Simulation summary

| Formula | Space group | Case | Functional | Remark | Result | experiment |
|---|---|---|---|---|---|---|
| tetragonal MnAc2O4 | No. 139 | - | PBEsol | - | magnetic moment 0.52 Bohr magnetons per atom | - |
| tetragonal Sc3IrZn2 | No. 139 | - | PBEsol | - | volume 17.3 Å³ per atom | - |
| monoclinic Ta4Pd3Au | No. 6 | - | r2SCAN | - | volume 16.8 Å³ per atom | - |
| orthorhombic Zn7Cu | No. 69 | - | HSE12 | - | volume 14.6 Å³ per atom | - |
| orthorhombic MgCu2SiS4 | No. 31 | - | CAM-B3LYP | - | calculated band gap E_g 6.08 eV | band gap 3.2 eV (orthorhombic) |
| LaHf | Pm-3m | - | AM05 | - | volume 26.5 Å³ per atom | - |
| Cd2Pb2Se3Te | P3m1 | - | PBE0 | - | calculated band gap E_g 1.95 eV | - |
| Zn2In3MnS8 | R-3m | - | LDA | - | DOS near E_F (about ±0.4 eV) 0.294 states/eV per atom; spin polarisation of the electronic states near the Fermi level -63.91 %; largest local spin magnetic moment μ_spin 2.121 μ_B | - |
| trigonal Pt2ZnGa2 | No. 164 | - | LDA | - | elastic constant C33 295.9 GPa; elastic constant C44 44.75 GPa; Poisson's ratio ν_H in the Hill approximation 0.362; longitudinal sound speed in the polycrystalline material 4.316 km/s; aggregate shear-wave velocity V_S 2.008 km/s; θ_D^el 269.1 K | - |
| Mn3FePt4 | P4/mmm | - | PBEsol+SOC | not the ground state | calculated band gap E_g 0.00 eV | - |
| tetragonal SmIn2O4Cl | No. 123 | - | SevenNet-l3i5 (machine-learned potential) | - | lowest zone-center optical phonon frequency (negative if imaginary) -109.2 cm-1 | - |
| hexagonal Ta3Co2Ga3 | No. 189 | - | PET-OMat-S (machine-learned potential) | without LO-TO splitting | highest phonon wavenumber at q = 0 (without LO–TO splitting) 251 cm-1 | - |
| tetragonal La2Co4InGa3 | No. 115 | uniaxial [001] strain of +0.5% | r2SCAN | - | volume 17.7 Å³ per atom | - |
| cubic VMn2 | No. 227 | - | PBEsol | - | volume 11.4 Å³ per atom | - |
| cubic Sr3CaO4 | No. 221 | - | PBEsol | - | modulus of rigidity (Hill average) 63.42 GPa; E_VRH 156.5 GPa; elastic constant C11 193.9 GPa; elastic constant C12 49.92 GPa; elastic constant C44 58.28 GPa | - |
| triclinic Sc2W2BC2 | No. 1 | - | HSE03 | - | DOS near E_F (about ±0.4 eV) 0.351 states/eV per atom | - |
| B3P2As | Pmm2 | - | GLLB-SC | - | electron effective mass 0.31 m_e | - |
| rhombohedral In2Ga5As6Sb | No. 160 | - | r2SCAN | - | volume 25.3 Å³ per atom | - |
| RbKInP | P63mc | on the lattice of RbKNaP | PBEsol | doubtful: the gap is so narrow that the bands may be crossed or inverted | calculated lowest direct band-gap energy E_dir 0.460 eV | - |
| tetragonal Pt5NiPdSi2 | No. 119 | under biaxial strain of +1% in the (001) plane | HSE06 | - | calculated band gap E_g 0.00 eV | - |
| TaCr6Ge6 | P6/mmm | - | r2SCAN | - | volume 13.5 Å³ per atom | - |
| orthorhombic V5Fe | No. 65 | - | r²SCAN+rVV10 | - | DOS near E_F (about ±0.2 eV) 0.970 states/eV per atom | - |
| Ba2TaO4 | I4/mmm | +0.8% uniaxial strain along [001] | HSE06 | - | calculated band gap E_g 0.00 eV | - |
| tetragonal Ta2MnIr2NiZn2 | No. 115 | - | PET-OMat-S (machine-learned potential) | - | volume 14.3 Å³ per atom | - |